First-principles data

When an O vacancy with added NH near the interface of amorphous SiO2 on amorphous InGaZnO4 (1.3 Å into the amorphous InGaZnO4 from interface 1) is calculated with HSE06 hybrid DFT (remark: one site in one model; not checked against measurements), the binding energy of NH at the defect relative to a free NH radical (positive if bound), same charge 0 before and after is 4.94 eV.